[rev-vdW-DF2] CH2CHCH2 adsorbate on the aluminum-terminated (001) face of θ-CuAl2 (remark: this method missed its lab check): formation energy (reference species: CH4(g), H2(g)) = 2.07 eV
[transition-state theory on HSE06-D3(BJ)//r2SCAN+rVV10 (no better than guessing on published processes)] Si(100)-(2×1), with one H on each dimer atom versus amorphous SiO2 with 4.1 OH per nm², initial uptake of MoOF4 with no inhibitor, precursor at 10 Pa (remark: r2SCAN+rVV10 missed its lab check on sticking probabilities; first steps on ideal surfaces, not a film's selectivity; one patch of a glass that a learned potential made; the limits are for a further step that takes 1 s or no time; the slab has a lower form; this approach missed its lab check on selectivity; uptake on H-terminated Si is rough): lower bound for the base-10 logarithm of the ratio of uptake rates on H-passivated Si versus SiO2 at 250 °C = -11.0, lower bound for the base-10 logarithm of the ratio of uptake rates on H-passivated Si versus SiO2 at 400 °C = -8.4, lower bound for the base-10 logarithm of the ratio of uptake rates on H-passivated Si versus SiO2 at 550 °C = -6.6, upper bound on log10 of the ratio of the uptake rate on H-terminated Si to that on SiO2 at 250 °C = -9.0, upper bound on log10 of the ratio of the uptake rate on H-terminated Si to that on SiO2 at 400 °C = -7.0, upper bound on log10 of the ratio of the uptake rate on H-terminated Si to that on SiO2 at 550 °C = -5.5